Calculations on an In atom (bonded to 5 O; to 6 O without the defect; 2.51 Å from the defect) at an O vacancy holding one H (charge +1; as H on metal; the missing O was bonded to 4 In; nearest metals In at 2.2 Å, In at 2.3 Å, In at 2.5 Å, In at 2.5 Å and Ga at 3.5 Å) in low-density amorphous InGaZnO$_4$ (5.53 g/cm³) with r²SCAN (remark: such values missed their lab check, which had only other elements; a learned potential made the glass) yield a ¹¹⁵In quadrupolar coupling constant C_Q of 245 MHz and a quadrupolar asymmetry of 0.81.